Computed values

When the YZr3N4(10-10) surface in P63/mmc is calculated with r2SCAN meta-GGA, the surface energy is 1.81 J m⁻².
When the Bi2SeS2(40-1) surface in C2/m is calculated with r2SCAN+D4 (remark: perhaps lowered by a distortion), the surface energy is 0.22 J m⁻².
We ran r2SCAN meta-GGA on the K2HgCd2Te4(021) surface in Ibam and found that its surface energy is 0.21 J m⁻².
We ran r2SCAN+rVV10 on the K3LaF6(312) surface in Ia-3 and found that its surface energy is 0.49 J m⁻².
We ran r2SCAN meta-GGA on the Li4ZnTeO6(001) surface in Fddd and found that its surface energy is 0.63 J m⁻².
When the Zn4GeTe5(11-22) surface in P3m1 is calculated with r2SCAN+rVV10 (remark: perhaps lowered by a distortion), the surface energy is 0.46 J m⁻².
When the Cs2AgNdCl6(110) surface in Fm-3m is calculated with r2SCAN+rVV10, the surface energy is 0.28 J m⁻².
We ran r2SCAN meta-GGA on the HfTa2Co2CuInSn2(0001) surface in P3m1 (NM calculation) (remark: may be polar) and found that its surface energy is 1.97 J m⁻².